Calculated properties

| Compound | Space group | System | Method | Result |
|---|---|---|---|---|
| DyCuOSe | P4/nmm, #129 | under biaxial strain of -1.5% in the (100) plane | mBEEF | density of states N(E) averaged over approximately E_F ± 0.2 eV 0.663 states/eV per atom; electron spin polarization in an energy window around E_F -84.61 %; maximum atom-resolved spin moment 4.580 μB |
| Pb3HgTe4 | P4/mmm | - | DFT (PBEsol) | density of states N(E) averaged over approximately E_F ± 0.2 eV 0.361 states/eV per atom |
| CuPtCo2O4 | P2/m, #10 | - | DFT (r2SCAN) | density of states N(E) averaged over approximately E_F ± 0.2 eV 0.269 states/eV per atom |
| PdNiGe2 | P21/m, #11 | -3.6% strain applied along the [001] axis | rSCAN | density of states N(E) averaged over approximately E_F ± 0.2 eV 0.298 states/eV per atom |
| Ca6In2O | Fm-3m, #225 | +2% biaxial strain in (110), no Poisson relaxation | DFT (PBEsol) | density of states N(E) averaged over approximately E_F ± 0.2 eV 1.061 states/eV per atom; strain-induced change in total energy 5.276 meV per atom; average in-plane normal stress (+ tensile, − compressive) 1.671 GPa |
| Ta6AlGa | Amm2, #38 | - | LAK | density of states N(E) averaged over approximately E_F ± 0.2 eV 0.397 states/eV per atom |
| Ru2TiNiAl4 | P4mm, #99 | - | LAK | density of states N(E) averaged over approximately E_F ± 0.2 eV 0.507 states/eV per atom |
| ScCu2Co | P4/mmm, #123 | using the ScIr2Co cell parameters | DFT (PBEsol) | density of states N(E) averaged over approximately E_F ± 0.2 eV 0.360 states/eV per atom; avg. Fermi velocity v_F 3.633 10⁵ m/s; maximum atom-resolved spin moment 0.000 μB |